Simulation summary

rhombohedral BaAuZnIn [R3m, #160], mercury substitutional on indium (Hg(In)), 1 out of 8
functional: hybrid DFT (HSE06)
D(E) averaged from about 0.4 eV below to about 0.4 eV above EF: 0.542 states/eV per atom

rhombohedral Ti2ZrMoC4 [R3m, #160], neutral vacant carbon site (Va(C)) (next to 3 Mo and 3 Zr), 32-atom supercell
functional: v2-sregTM
remark: doubtful: the average over energy may be far from the value at the Fermi level itself, and can even change the other way
D(E) averaged from about 0.4 eV below to about 0.4 eV above EF: 0.283 states/eV per atom

trigonal TaNb9C5 [P3m1, #156], boron substitutional on carbon (B(C)) (site 2 of 5), x_B = 6.67%
functional: hybrid DFT (HSE06)
D(E) averaged from about 0.4 eV below to about 0.4 eV above EF: 0.282 states/eV per atom

trigonal AgCu8In3 [P3m1, #156]
functional: vdW-DF2
D(E) averaged from about 0.4 eV below to about 0.4 eV above EF: 0.311 states/eV per atom